We ran r2SCAN on HSE06 geometries on a substitutional Hg impurity at the Si site in 4H-SiC (4H, charge state +1, S = 3/2, hexagonal Si site, approximately C_3v symmetry) (remark: such values missed their lab check; not corrected for spin contamination; values under 150 MHz may be the supercell's) and found that its spin-spin dipolar zero-field splitting parameter D is 99 MHz and its magnitude of the transverse zero-field splitting from dipolar spin-spin coupling alone is 0.00 MHz.